When AgAl6 (R-3) is calculated with PET-MAD-S 1.6 (machine-learned potential), the arithmetic mean of the Voigt and Reuss shear moduli is 40.27 GPa, the aggregate Young's modulus Y (VRH) is 105.4 GPa, the C11 is 146.4 GPa, the C12 is 67.93 GPa, the C13 is 61.34 GPa and the C33 is 151.7 GPa.

We ran PET-OMAD-S (machine-learned potential) on rhombohedral ZrTa2B6 (No. 166) and found that its arithmetic mean of the Voigt and Reuss shear moduli is 195.8 GPa, its aggregate Young's modulus Y (VRH) is 468.6 GPa, its highest zone-center phonon frequency of the computed cell is 806.9 cm-1, its mixing energy relative to ZrB2 and TaB2 in the P6/mmm structure is -18.27 meV per atom, its ν_VRH is 0.197 and its polycrystalline P-wave velocity is 7.111 km/s.